DFT results

trigonal CaZn2Sb2 (space group P-3m1, no. 164), (0001) biaxial strain, ε = +1.5%; DFT-LDA; lattice strain perpendicular to the (0001) planes: -1.120 %